First-principles data

Zn6InGa12 (R-3m)
functional: DFT (r2SCAN)
ρλ along the worst axis: 12.9 ×10⁻¹⁶ Ω m²

tetragonal MgPdAu₂ (P4/mmm, tetragonal)
functional: DFT (r2SCAN)
remark: metallic, and in good metals electrons carry most of the heat
electronic thermal conductivity from the Wiedemann–Franz law at 300 K: 150 W m⁻¹ K⁻¹
B/G: 2.72
longitudinal sound velocity: 3.91 km/s
shear-wave speed cs: 1.94 km/s
mean acoustic wave velocity: 2.18 km/s
ΘD: 256 K
κ_min: 0.67 W m⁻¹ K⁻¹

InGa3Te4 (P63mc)
functional: r²SCAN+rVV10
CBM effective mass: 0.28 m₀

tetragonal LaCmO₂Cl₂ (P4mm, tetragonal)
functional: DFT (r2SCAN)
theoretical lowest direct bandgap: 4.29 eV